Simulation summary

formula  system  theory  remark  calculated ΔEg on doping (host-like band edges) [eV]
monoclinic β-Ga2O3 (C2/m) with 4.17% of the Ga atoms replaced by Mo (1.6×10²¹ cm⁻³)  periodically repeated neutral dopants, site with 6 O neighbors, r2SCAN lattice constants of the pristine host, no SOC  TASK on r2SCAN geometries  not checked against measurements; other states lie between the host-like edges  0.159
InAs (space group F-43m) doped with Be to 1.1×10²¹ cm⁻³ (6.25% substitution of In)  ordered doping with neutral centers, lattice parameters constrained to undoped r2SCAN+rVV10 values, excluding spin-orbit coupling  LAK on r2SCAN geometries  the same calculation in HSE06 missed its lab check  0.030
SnO2 (P42/mnm) with W on 3.12% of the Sn sites (8.6×10²⁰ cm⁻³)  periodic array of neutral dopants, at the undoped r2SCAN lattice, no spin-orbit coupling  LAK on r2SCAN geometries  the same calculation in HSE06 missed its lab check  0.082
SiGe (F-43m) with Tl on 6.25% of the Ge sites (1.5×10²¹ cm⁻³)  ordered alloy, periodic array of neutral dopants, at the undoped r2SCAN lattice, no spin-orbit coupling  LAK on r2SCAN geometries  the same calculation in HSE06 missed its lab check  -0.221
R3m InGaZnO4 with 25% of the In atoms replaced by Lu (3.1×10²¹ cm⁻³)  crystal with separate Ga and Zn layers, neutral dopants in a periodic supercell, undoped r2SCAN lattice parameters, without SOC  HSE06 on r2SCAN geometries  this method missed its lab check  0.286
SiGe (F-43m) with Sb on 0.926% of the Ge sites (2.2×10²⁰ cm⁻³)  ordered alloy, periodic array of neutral dopants, at the undoped r2SCAN lattice, no spin-orbit coupling  TASK on r2SCAN geometries  the same calculation in HSE06 missed its lab check  -0.016
SnO2:Zr (P42/mnm, 4.17% of the Sn sublattice, [Zr] = 1.1×10²¹ cm⁻³)  periodic dopants in the neutral charge state, lattice vectors of the r2SCAN-relaxed undoped host, spin-orbit effects omitted  HSE06 on r2SCAN geometries  this method missed its lab check  0.184
2H-MoSe2:Nb (P63/mmc, [Nb] = 6.7×10²⁰ cm⁻³, 4.17% of Mo sites)  periodically doped bulk layered solid, neutral dopants, cell held at the pristine r2SCAN+rVV10 size and shape, no spin-orbit interaction  HSE06 on r2SCAN+rVV10 geometries  this method missed its lab check  -0.066